DFT results

- MnPtCl<sub>6</sub> [C2]: r2SCAN+U+rVV10 pressure derivative of the band gap -150 meV/GPa, calculated band-gap deformation potential dE_g/d ln V 2.68 eV, calculated a<sub>V</sub> (lowest direct gap) 1.47 eV, d ln M/d ln V 0.00, bulk modulus −V(∂P/∂V) 17.8 GPa
- Cu<sub>2</sub>CdSnS<sub>4</sub> [Pmn2<sub>1</sub>]: r2SCAN meta-GGA pressure derivative of the band gap 38.8 meV/GPa, calculated band-gap deformation potential dE_g/d ln V -2.75 eV, calculated a<sub>V</sub> (lowest direct gap) -2.75 eV, bulk modulus −V(∂P/∂V) 70.8 GPa
- Ba<sub>4</sub>InReO<sub>8</sub> [Cmmm]: r2SCAN meta-GGA pressure derivative of the band gap 0.6 meV/GPa, calculated band-gap deformation potential dE_g/d ln V -0.07 eV, calculated a<sub>V</sub> (lowest direct gap) -0.39 eV, d ln M/d ln V 0.12, bulk modulus −V(∂P/∂V) 108 GPa
- Mo2NCl7 [P-1]: r2SCAN+U+rVV10 pressure derivative of the band gap -122 meV/GPa, calculated band-gap deformation potential dE_g/d ln V 1.40 eV, calculated a<sub>V</sub> (lowest direct gap) 1.44 eV, d ln M/d ln V -0.43, bulk modulus −V(∂P/∂V) 11.5 GPa